Calculations on Al2AsSb [P4/mmm] (at 1 GPa) with DFT (PBEsol) yield a near-Fermi-level density of states (DOS, window half-width ≈ 0.2 eV) of 0.511 states/eV per atom.

Calculations on hexagonal LaPtBi [No. 187] (at 2 GPa) with DFT (PBEsol) yield a near-Fermi-level density of states (DOS, window half-width ≈ 0.2 eV) of 0.542 states/eV per atom and an average Fermi velocity of 4.003 10⁵ m/s.

Calculations on WTiO4 [I-4m2] (+1.5% biaxial strain in the (001) plane) with DFT (r2SCAN) yield a near-Fermi-level density of states (DOS, window half-width ≈ 0.2 eV) of 0.354 states/eV per atom, an E(ε) − E(0) of 10.15 meV per atom and a mean biaxial stress (tension positive) of 9.782 GPa.

Calculations on orthorhombic InCuO [No. 67] with DFT (PBE) (remark: doubtful) yield a near-Fermi-level density of states (DOS, window half-width ≈ 0.2 eV) of 0.076 states/eV per atom.

Calculations on monoclinic Ta5TiN3 [No. 8] with DFT (r2SCAN) yield a near-Fermi-level density of states (DOS, window half-width ≈ 0.2 eV) of 0.294 states/eV per atom.

Calculations on monoclinic Mn2Fe3Ni5 [No. 10] (-3% biaxial strain in the (001) plane) with DFT (PBE) yield a near-Fermi-level density of states (DOS, window half-width ≈ 0.2 eV) of 1.075 states/eV per atom, a spin polarization P close to the Fermi level of 8.18 %, a maximum spin magnetic moment on a single atom of 2.648 μ_B and a mean biaxial stress (tension positive) of -3.552 GPa.

With r2SCAN+rVV10, we obtain for B2 CdAg (on the lattice of MgAg) a near-Fermi-level density of states (DOS, window half-width ≈ 0.2 eV) of 0.235 states/eV per atom, an average Fermi velocity of 15.32 10⁵ m/s, a G_VRH of 26.62 GPa, a VRH-averaged elastic modulus E of 74.28 GPa, a stiffness matrix element C11 of 124.0 GPa and a stiffness matrix element C12 of 114.8 GPa.

Calculations on tetragonal CuIn4 [No. 139] (+3% uniaxial strain along [100], other dimensions held) with DFT (r2SCAN) yield a near-Fermi-level density of states (DOS, window half-width ≈ 0.2 eV) of 0.388 states/eV per atom.

Calculations on orthorhombic Hf2TiMoSi4 [No. 47] (at 4 GPa) with DFT (r2SCAN) yield a near-Fermi-level density of states (DOS, window half-width ≈ 0.2 eV) of 0.541 states/eV per atom.

With PBE+SOC, we obtain for face-centered cubic Rh a near-Fermi-level density of states (DOS, window half-width ≈ 0.2 eV) of 1.373 states/eV per atom and an average Fermi velocity of 5.703 10⁵ m/s.

With DFT (PBEsol), we obtain for δ-Ni2Al3 a near-Fermi-level density of states (DOS, window half-width ≈ 0.2 eV) of 0.271 states/eV per atom, an intraband plasma frequency ω_p (isotropic average) of 5.399 eV, an in-plane Drude plasma frequency of 5.779 eV, a ħω_p,c of 4.546 eV, a direction-averaged ρλ of 13.31 10⁻¹⁶ Ω m² and an ab-plane ρ × λ of 11.70 10⁻¹⁶ Ω m².

With LDA (VWN), we obtain for orthorhombic MoFe2B4 [No. 71] (-0.75% uniaxial strain along [001]) a near-Fermi-level density of states (DOS, window half-width ≈ 0.2 eV) of 0.561 states/eV per atom, a spin polarization P close to the Fermi level of -56.20 % and a maximum spin magnetic moment on a single atom of 0.646 μ_B.

With WC, we obtain for rhombohedral MnCoS2 [No. 166] (+2% uniaxial strain along [0001]) a near-Fermi-level density of states (DOS, window half-width ≈ 0.2 eV) of 0.720 states/eV per atom, an average Fermi velocity of 3.099 10⁵ m/s, a spin polarization P close to the Fermi level of -48.52 % and a maximum spin magnetic moment on a single atom of 3.823 μ_B.

Calculations on a 2D sheet of In2Te3 (+1% biaxial strain in its plane) with PBEsol+D3(BJ) yield a near-Fermi-level density of states (DOS, window half-width ≈ 0.2 eV) of 0.390 states/eV per atom.

With DFT (r2SCAN), we obtain for tetragonal RhPtAl2 [No. 123] a near-Fermi-level density of states (DOS, window half-width ≈ 0.2 eV) of 0.372 states/eV per atom and an average Fermi velocity of 6.226 10⁵ m/s.

With DFT (LDA), we obtain for CuZr [Cm] a near-Fermi-level density of states (DOS, window half-width ≈ 0.2 eV) of 1.055 states/eV per atom.

With WC, we obtain for tetragonal Li4AsI [No. 139] a near-Fermi-level density of states (DOS, window half-width ≈ 0.2 eV) of 0.105 states/eV per atom.

Calculations on GeSiCSn [R3m] with DFT (PBEsol) yield a near-Fermi-level density of states (DOS, window half-width ≈ 0.2 eV) of 0.050 states/eV per atom.

With DFT (r2SCAN), we obtain for monoclinic K2AgF4 [No. 12] a near-Fermi-level density of states (DOS, window half-width ≈ 0.2 eV) of 0.598 states/eV per atom.

With DFT (LDA), we obtain for cubic KPdIn [No. 216] (at 1.5 GPa) a near-Fermi-level density of states (DOS, window half-width ≈ 0.2 eV) of 0.488 states/eV per atom and an average Fermi velocity of 5.476 10⁵ m/s.

Calculations on orthorhombic ZrTaNb2N4 [No. 25] with DFT (PBEsol) yield a near-Fermi-level density of states (DOS, window half-width ≈ 0.2 eV) of 0.337 states/eV per atom.

With DFT (r2SCAN), we obtain for rhombohedral SnNbH4 [No. 166] (on the lattice of TiNbH4) a near-Fermi-level density of states (DOS, window half-width ≈ 0.2 eV) of 0.377 states/eV per atom.

With MS2, we obtain for hexagonal MoReSe4 [No. 187] a near-Fermi-level density of states (DOS, window half-width ≈ 0.2 eV) of 0.545 states/eV per atom.

Calculations on tetragonal InGeSbTe4 [No. 119] (at 2 GPa) with DFT (PBEsol) yield a near-Fermi-level density of states (DOS, window half-width ≈ 0.2 eV) of 0.372 states/eV per atom.